First-principles data

crystal & space group & system & theory & remark & result \\
\hline
TaNbCN & P3m1 & - & r2SCAN & - & N(E) within ~0.4 eV of EF 0.479 states/eV per atom \\
InTi2N & P63/mmc, hexagonal & - & PBEsol & - & N(E) within ~0.4 eV of EF 0.520 states/eV per atom \\
Rh & Fm-3m, cubic & - & LDA & - & N(E) within ~0.4 eV of EF 1.290 states/eV per atom \\
Nb3Sb & Pm-3n & - & PBE & - & N(E) within ~0.4 eV of EF 0.606 states/eV per atom \\
rutile VO2 & - & - & SCAN & - & N(E) within ~0.4 eV of EF 0.444 states/eV per atom; spin polarisation in the vicinity of the Fermi level 99.26 %; largest local magnetic moment (spin contribution) 1.080 Bohr magnetons \\
MoTaSe2S2 & P3m1, trigonal & 4/4 superlattice & SCAN & - & N(E) within ~0.4 eV of EF 0.340 states/eV per atom \\
V2WTiO8 & P2, monoclinic & 2/2 superlattice & PBEsol & - & N(E) within ~0.4 eV of EF 0.488 states/eV per atom; spin polarisation in the vicinity of the Fermi level 65.31 %; largest local magnetic moment (spin contribution) 1.716 Bohr magnetons \\
CoMnAs4 & P2/m, monoclinic & - & LDA & - & N(E) within ~0.4 eV of EF 0.494 states/eV per atom; spin polarisation in the vicinity of the Fermi level -31.05 %; largest local magnetic moment (spin contribution) 0.539 Bohr magnetons \\
TaTiN2 & P-6m2, hexagonal & - & r2SCAN & - & N(E) within ~0.4 eV of EF 0.425 states/eV per atom \\
InAgAuCu & P4/mmm, tetragonal & 1/1 superlattice & PBEsol & - & N(E) within ~0.4 eV of EF 0.278 states/eV per atom \\
rhombohedral Sb & R-3m & - & PBEsol+D3 & doubtful: the k-mesh, or the interpolation on it, may be too coarse & N(E) within ~0.4 eV of EF 0.176 states/eV per atom \\
fluorite-type CoSi2 & Fm-3m, cubic & - & PBE & - & N(E) within ~0.4 eV of EF 0.349 states/eV per atom \\
CoPtNi & P3m1 & - & PBE & - & N(E) within ~0.4 eV of EF 1.150 states/eV per atom; spin polarisation in the vicinity of the Fermi level -63.33 %; largest local magnetic moment (spin contribution) 1.831 Bohr magnetons \\
VTaC & P3m1, trigonal & - & PBE & - & N(E) within ~0.4 eV of EF 0.512 states/eV per atom \\
GaAlInN2Sb & Cm, monoclinic & 2/2 superlattice & PBEsol & doubtful: the k-mesh, or the interpolation on it, may be too coarse & N(E) within ~0.4 eV of EF 0.171 states/eV per atom \\
IrNiPtCu3 & P3m1 & 1 + 1 superlattice & PBE & - & N(E) within ~0.4 eV of EF 0.823 states/eV per atom; spin polarisation in the vicinity of the Fermi level -15.28 %; largest local magnetic moment (spin contribution) 0.610 Bohr magnetons \\
Tl2AlGaSe2Te2 & R3m & 1 + 1 superlattice & TPSS & - & N(E) within ~0.4 eV of EF 0.132 states/eV per atom \\
PtMnTe2 & Pmma, orthorhombic & - & PBEsol & - & N(E) within ~0.4 eV of EF 0.721 states/eV per atom; spin polarisation in the vicinity of the Fermi level -18.73 %; largest local magnetic moment (spin contribution) 3.134 Bohr magnetons \\
FeNiGe & P63/mmc & - & optB86b-vdW & - & N(E) within ~0.4 eV of EF 0.960 states/eV per atom; spin polarisation in the vicinity of the Fermi level -49.09 %; largest local magnetic moment (spin contribution) 2.155 Bohr magnetons \\
Ni2PtRuSi4 & Pm, monoclinic & 1/1 superlattice & r2SCAN & doubtful: the average over energy may be far from the value at the Fermi level itself, and can even change the other way & N(E) within ~0.4 eV of EF 0.308 states/eV per atom \\
Co2Pd2BiSbAs2 & Pmm2 & 2 + 2 superlattice & PBEsol & - & N(E) within ~0.4 eV of EF 0.666 states/eV per atom \\
NiPtCoFe & Pmmm, orthorhombic & - & LDA & - & N(E) within ~0.4 eV of EF 0.942 states/eV per atom; spin polarisation in the vicinity of the Fermi level -41.88 %; largest local magnetic moment (spin contribution) 2.801 Bohr magnetons \\
TaPbS2 & P63/mmc & - & SCAN & doubtful & N(E) within ~0.4 eV of EF 0.329 states/eV per atom \\
Ba2AgAuBi2 & P-6m2 & 1 + 1 superlattice & r2SCAN & - & N(E) within ~0.4 eV of EF 0.070 states/eV per atom \\